Q: What does r2SCAN with half a core hole give for an O atom (neighbours Zn at 1.93 Å (which has 4 O), Zn at 2.04 Å (5 O), In at 2.12 Å (5 O)) in InGaZnO4 (amorphous) (quenched structure 3, no defects, broadening of 1 eV, energy axis shifted so the ZnO peak matches experiment) (remark: not checked against measurements; a learned potential made the glass)?
A: The cross section at the 1st of 3 maxima in the O K-edge NEXAFS spectrum is 0.96 Mb, the O K-edge XAS intensity at the top of peak 2 of 3 (as a cross section) is 0.87 Mb and the σ_peak (O K-edge XAS, peak 3 of 3) is 0.86 Mb.

Task: estimate the r2SCAN with half a core hole result for an O atom (neighbours Ga at 1.85 Å (which has 4 O), Ga at 1.86 Å (4 O), Ga at 2.01 Å (6 O)) in amorphous indium gallium zinc oxide with an atomic ratio of In:Ga:Zn = 1:2:1 (quenched structure 3, no defects, broadening of 1 eV, energy axis shifted so the ZnO peak matches experiment) (remark: not checked against measurements; a learned potential made the glass).
Answer: cross section at the 1st of 2 maxima in the O K-edge NEXAFS spectrum 1.48 Mb and O K-edge XAS intensity at the top of peak 2 of 2 (as a cross section) 0.76 Mb

Task: estimate the r2SCAN with half a core hole result for an O atom (neighbours Zn at 1.93 Å (which has 4 O), In at 2.09 Å (5 O), In at 2.14 Å (6 O); 2.01 Å from the defect) at an O vacancy (charge +2; the missing O was bonded to 2 In and 2 Zn; nearest metals Zn at 1.8 Å, In at 2.3 Å, Zn at 2.9 Å, In at 2.9 Å and Zn at 3.2 Å) in amorphous indium gallium zinc oxide with an atomic ratio of In:Ga:Zn = 2:1:2 (broadening width 1 eV, energies corrected to reproduce the experimental peak in ZnO) (remark: not checked against measurements; a learned potential made the glass).
Answer: cross section at the 1st of 6 maxima in the O K-edge NEXAFS spectrum 0.86 Mb, O K-edge XAS intensity at the top of peak 2 of 6 (as a cross section) 0.83 Mb, σ_peak (O K-edge XAS, peak 3 of 6) 0.80 Mb, oxygen K-edge X-ray absorption cross section at peak 4 of 6 0.77 Mb, oxygen K-edge X-ray absorption cross section at peak 5 of 6 0.60 Mb and oxygen K-edge X-ray absorption cross section at peak 6 of 6 0.44 Mb

Task: estimate the r2SCAN with a full core hole result for an O atom (neighbours Ga at 1.81 Å (which has 5 O), In at 2.13 Å (6 O), In at 2.18 Å (6 O)) in amorphous indium gallium zinc oxide with an atomic ratio of In:Ga:Zn = 3:1:1 (quenched structure 1, no defects, broadening of 1 eV, energy axis shifted so the ZnO peak matches experiment) (remark: not checked against measurements; a learned potential made the glass).
Answer: cross section at the 1st of 2 maxima in the O K-edge NEXAFS spectrum 1.27 Mb and O K-edge XAS intensity at the top of peak 2 of 2 (as a cross section) 0.86 Mb

Task: estimate the r2SCAN with a full core hole result for an O atom (neighbours Zn at 1.84 Å (which has 4 O), Zn at 1.97 Å (4 O), In at 2.05 Å (5 O)) in amorphous indium gallium zinc oxide with an atomic ratio of In:Ga:Zn = 1:1:4 (quenched structure 3, no defects, broadening of 1 eV, energy axis shifted so the ZnO peak matches experiment) (remark: not checked against measurements; a learned potential made the glass).
Answer: cross section at the 1st of 4 maxima in the O K-edge NEXAFS spectrum 0.74 Mb, O K-edge XAS intensity at the top of peak 2 of 4 (as a cross section) 0.83 Mb, σ_peak (O K-edge XAS, peak 3 of 4) 0.66 Mb and oxygen K-edge X-ray absorption cross section at peak 4 of 4 0.41 Mb

Q: What does r2SCAN with a full core hole give for an O atom (neighbours In at 2.08 Å (which has 5 O), In at 2.11 Å (6 O), In at 2.15 Å (5 O)) in amorphous indium gallium zinc oxide with an atomic ratio of In:Ga:Zn = 4:2:3 (quenched structure 2, no defects, broadening of 1 eV, energy axis shifted so the ZnO peak matches experiment) (remark: not checked against measurements; a learned potential made the glass)?
A: The cross section at the 1st of 4 maxima in the O K-edge NEXAFS spectrum is 1.13 Mb, the O K-edge XAS intensity at the top of peak 2 of 4 (as a cross section) is 0.59 Mb, the σ_peak (O K-edge XAS, peak 3 of 4) is 0.69 Mb and the oxygen K-edge X-ray absorption cross section at peak 4 of 4 is 0.45 Mb.

Q: What does r2SCAN with half a core hole give for an O atom (neighbours Ga at 1.90 Å (which has 4 O), In at 2.11 Å (5 O), In at 2.25 Å (6 O), In at 2.33 Å (6 O)) in amorphous indium-gallium oxide (3:1 In:Ga) (quenched structure 3, no defects, broadening of 1 eV, energy axis shifted so the ZnO peak matches experiment) (remark: not checked against measurements; a learned potential made the glass)?
A: The cross section at the 1st of 2 maxima in the O K-edge NEXAFS spectrum is 1.33 Mb and the O K-edge XAS intensity at the top of peak 2 of 2 (as a cross section) is 1.05 Mb.

Q: What does LAK with a full core hole on r2SCAN geometries give for an O atom (neighbours Zn at 1.95 Å (which has 4 O), Zn at 2.07 Å (4 O), Zn at 2.08 Å (4 O), In at 2.11 Å (5 O); 2.44 Å from the defect) at an O vacancy (charge 0; the missing O was bonded to 3 In and 1 Zn; nearest metals In at 2.0 Å, In at 2.0 Å, In at 2.7 Å, Zn at 2.7 Å and Zn at 2.9 Å) in amorphous indium-zinc oxide (1:3 In:Zn) (broadening width 1 eV, energies corrected to reproduce the experimental peak in ZnO) (remark: not checked against measurements; a learned potential made the glass; it may ionize in a larger cell)?
A: The cross section at the 1st of 2 maxima in the O K-edge NEXAFS spectrum is 1.31 Mb and the O K-edge XAS intensity at the top of peak 2 of 2 (as a cross section) is 0.41 Mb.

Q: What does r2SCAN with a full core hole give for an O atom (neighbours In at 2.09 Å (which has 5 O), In at 2.16 Å (6 O), In at 2.19 Å (6 O); 3.59 Å from the defect) at an O vacancy (charge +2; the missing O was bonded to 2 In and 1 Ga; nearest metals Ga at 2.4 Å, In at 2.6 Å, Ga at 3.2 Å, In at 3.3 Å and Zn at 3.4 Å) in amorphous indium gallium zinc oxide with an atomic ratio of In:Ga:Zn = 3:1:2 (broadening width 1 eV, energies corrected to reproduce the experimental peak in ZnO) (remark: not checked against measurements; a learned potential made the glass)?
A: The cross section at the 1st of 2 maxima in the O K-edge NEXAFS spectrum is 0.97 Mb and the O K-edge XAS intensity at the top of peak 2 of 2 (as a cross section) is 0.73 Mb.